We ran r2SCAN+SOC on the (11-20) Hf2WTiC4 surface in No. 160 (thickness t = 7.9 Å) and found that its DOS within ~0.2 eV of EF is 0.286 states/eV per atom.
When SrCa3Sn2O8 in No. 38 is calculated with HSE06+BSE, the RI at 589 nm (incl. excitons) is 2.025.
When the (100) TlFeSe2 surface in No. 12 (thickness t = 5.1 Å) is calculated with PBEsol (remark: doubtful), the E_surf is 0.2 J m-2.
When MgCd4S2Te3 in No. 160 is calculated with r2SCAN, the unit-cell parameter a is 4.429 Å, the c-axis lattice parameter is 54.20 Å, the theoretical density is 4.981 g cm⁻³, the mean nearest-neighbor separation is 2.636 Å and the shortest nearest-neighbor distance is 2.433 Å.
When a neutral Te-on-In antisite in AuInTe2 in No. 60 (32-site supercell, all Δμ = 0 relative to the elemental phases) is calculated with rVV10 (remark: doubtful), the formation enthalpy is 1.6 eV.
We ran r2SCAN on the (100) YMn2Ge2 surface in No. 139 (thickness t = 7.8 Å) (remark: doubtful) and found that its WF is 4.3 eV.
We ran PET-MAD-S 1.6 (machine-learned potential) on a neutral Cu-site vacancy in ScTiCu4Al2 in No. 70 (32-site supercell, all Δμ = 0 relative to the elemental phases) and found that its formation enthalpy is 0.8 eV.
We ran r2SCAN on HfSc5Au8 in No. 65 and found that its atomic volume is 19 Å3/atom.
We ran r2SCAN on a neutral Al-site vacancy in V3Al in No. 225 (V-rich environment, 32 atoms per supercell) and found that its formation enthalpy is 2.3 eV.
When a sheet of VSe2 in P-6m2 (1 layer) is calculated with optB88-vdW, the net magnetic moment μ is 0.3 μB per atom.
When the (11-20) LiTl2GaF6 surface in No. 164 (thickness t = 8.8 Å) is calculated with PBEsol, the calculated electronic band gap is 4.7 eV.
We ran PET-OMat-S+D3(BJ) (machine-learned potential) on Se substituting for Te in CsTe in Pbam (1 in 16) and found that its substitutional energy is -0.1 eV.
When LaBiO2Br2 in P4mm is calculated with GW (G₀W₀@r2SCAN), the photon energy at which the absorption coefficient reaches 10 μm⁻¹ is 4.832 eV, the reflectance at 589 nm is 15.47 %, the index of refraction n for 589 nm light is 2.296, the imaginary part of the refractive index at 589 nm is 0.000, the index of refraction n for 193 nm light is 2.997 and the imaginary part of the refractive index at 193 nm is 1.430.
When the (10-10) SrTe surface in No. 194 (thickness t = 4.0 Å) is calculated with HISS+SOC (remark: doubtful: it includes the strain energy of another functional's geometry), the E_surf is 0.4 J m-2.
We ran PET-MAD-S 1.6 (machine-learned potential) on Sc6Sb5Te in No. 12 and found that its compression modulus is 63 GPa.
When a neutral Rh vacancy (site 1 of 4) in Ti2Rh9Cu in P4/mmm (48-atom cell) is calculated with SG4, the DOS within ~0.4 eV of EF is 0.999 states/eV per atom.
When MgCd3Zn2S6 in P31m is calculated with r2SCAN, the me* is 0.20 m_0.
We ran r2SCAN on the (010) CsHgBrI2 surface in No. 11 (thickness t = 6.7 Å) and found that its calculated electronic band gap is 3.0 eV.
When the (010) surface of CdZn4Te5 in Cm (6.5 Å film) is calculated with HSE06, the E_surf is 0.3 J m-2.
We ran r2SCAN on the (11-20) Ir2BiO6 surface in No. 162 (thickness t = 10.6 Å) (remark: not the ground state) and found that its mean nearest-neighbor separation is 1.967 Å, its film thickness (nucleus to nucleus) is 9.832 Å and its shortest nearest-neighbor distance is 1.837 Å.
We ran PET-MAD-S 1.6 (machine-learned potential) on a neutral B interstitial defect in Ca2Rh3As in No. 166 (24-site supercell, all Δμ = 0 relative to the elemental phases) and found that its formation enthalpy is 1.2 eV.
When the (110) surface of HfTi2Se in Cmcm (9.9 Å film) is calculated with r2SCAN+SOC, the WF is 3.3 eV.
When an As-on-N substitution (site 1 of 4) in Hf4ZrCN4 in No. 107 (1 out of 20) is calculated with r2SCAN+D3(BJ)-ATM (remark: doubtful: it includes the strain energy of another functional's geometry), the substitutional energy is 5.0 eV.
We ran r2SCAN+rVV10 on a Bi-on-Te substitution (next to 4 Y) in SrY2Te4 in No. 63 (1 out of 16) and found that its total spin moment per cell is 1 μ_B and its maximum atom-resolved spin moment is 0.429 μ_B.